First-principles data

According to transition-state theory on HSE06-D3(BJ)//r2SCAN+rVV10, the reaction [C6H5N]H* + Hf(NMe2)4 → [C6H5N]Hf(NMe2)3* + HNMe2 (Hf(NMe2)4 = tetrakis(dimethylamido)hafnium) at a full inhibitor layer of aniline (bound by aniline → C6H6N* + H*; 1.7 per nm²) on pristine amorphous HfO<sub>2</sub> (10 Pa gas pressure, 1.19 nm² cell) (remark: not checked against measurements; one patch of a glass that a learned potential made; with estimated vibrations) has a log10 of the net rate per site in s⁻¹, ignoring competing reactions (150 °C) of -11.3, a log10 of the net rate per site in s⁻¹, ignoring competing reactions (250 °C) of -8.4 and a log10 of the net rate per site in s⁻¹, ignoring competing reactions (350 °C) of -8.0.